Computed values

Crystal  Case  Method  Remark  Bader net atomic charge on the reacting Al atom, transition state [e]  Bader net atomic charge on the reacting C atom, transition state [e]
α-Al2O3(0001), hydroxylated, 15.3 bridging OH groups/nm²  reaction O-AlMe(OiPr)* + O3 → O-Al(OiPr)(OOOMe)* (oxidant's insertion; following O-H* + AlMe2(OiPr) → O-AlMe(OiPr)* + CH4; the grafted Al is bonded to one O and one OH of the surface), lateral cell area of 1.37 nm²  r2SCAN+rVV10  the saddle covers only a later part of the step; the saddle may be that of another motion  2.59  -0.11